DFT results

Crystal, Symmetry, Case, Method, Remark, Result
OH-terminated amorphous HfO2 (6.7 OH nm⁻²), -, "O atom (bonded to C, and to 2 Hf of the surface) of intact adsorbed acetone, at a coverage of 0.84/nm²", PBEsol ΔSCF on r2SCAN+rVV10 geometries, "its lab check passed, but had no case like this; one small patch, and a learned potential made the glass; a bond of the surface opens", oxygen 1s ionisation energy referred to the adsorbate-free surface's vacuum level after calibration against a single measured line 535.89 eV; O 1s chemical shift referenced to the substrate's own O 1s line 1.38 eV
nickel monoaluminide, "Pm-3m, No. 221", "crystal surface cut parallel to the (2 2 -1) plane, unreconstructed, vicinal to (110), most stable step-edge termination (PBEsol, mid-range chemical potentials), lowest-coordinated atom 7-fold Al, excess of 0.5 Al atoms per period relative to bulk plus terraces", LDA on rescaled PBEsol geometries, not checked against measurements, work function φ 4.63 eV
gas-phase dissociation iPr → CMe2 + H, -, parent molecule: isopropyl radical, B2GP-PLYP-D3(BJ)//ωB97X-D3(BJ), not checked against measurements; a ground state's spin is unsure, bond dissociation energy (BDE) at 0 K 4.43 eV
polar orthorhombic zirconia, -, Cr_Zr, hybrid DFT (HSE06), this method missed its lab check on levels, "E_ZPL (electron capture, initial charge 0) 3.85 eV; E_rel (e⁻ capture at q = 0) 1.36 eV; mean phonon energy E_ph for capture of an electron by the 0 charge state 75 meV; Huang–Rhys factor (lower bound) for electron capture in the 0 charge state 18.2; classical electron capture barrier ΔE_b (initial charge 0) 1.14 eV; E_em (radiative e⁻ capture, initial charge 0) 2.49 eV"
magnesium aluminate spinel, -, "Ga_Mg, atoms exchanged with reservoirs of the pure elements", hybrid DFT (HSE06), a lower state may be missing; not checked against measurements, "formation energy with the Fermi level at midgap 1.89 eV; equilibrium charge state for a mid-gap Fermi level 1 e; formation energy (charge +1, Fermi level at VBM) -1.71 eV; formation energy (charge 0, Fermi level at VBM) 4.80 eV; formation energy (charge -1, Fermi level at VBM) 11.33 eV"
the gas-phase dissociative ionization e⁻ + AsH(NHMe)2 → AsH(NHMe) + NHMe⁺ (rearranged) + 2 e⁻, -, -, ωB97M-V//ωB97X-D3(BJ), not checked against measurements, thermodynamic energy threshold E_thr at 0 K 8.52 eV
amorphous InZnO_x (In/Zn = 1/3), -, "In atom (bonded to 5 O; 3.04 Å from the defect) at interstitial H (charge -1; as H on metal; nearest metals Zn at 1.7 Å, Zn at 1.7 Å, In at 2.6 Å, Zn at 2.8 Å and Zn at 3.0 Å)", DFT (r2SCAN), "not checked against measurements; a learned potential made the glass; usually not the lowest form at this charge; includes a lasting rearrangement of the glass; without the cell's charged background, about 0.2 eV higher per unit of positive charge; with the core hole its sign may differ", "In 1s binding energy shift in the initial-state approximation, relative to the In mean in the pristine film -0.32 eV; initial-state indium 1s core-electron binding energy minus that of the same atom without the defect 0.11 eV"
a-Si3N4 surface bearing 4.3 NH2 groups and 4.3 NH groups per nm², -, "MoCl5 adsorbed on a full inhibitor layer of benzoic acid (bound by PhCOOH + NH2* → C7H5O2* + NH3; 4.3 per nm²), 10 Pa gas pressure, 1.16 nm² cell", transition-state theory on HSE06-D3(BJ)//r2SCAN+rVV10, not checked against measurements; its electronic state is in doubt; one patch of a glass that a learned potential made; the slab has a lower form; with estimated vibrations, "log10 θ_eq of the intact molecule at 400 °C, neglecting reactions -9.3"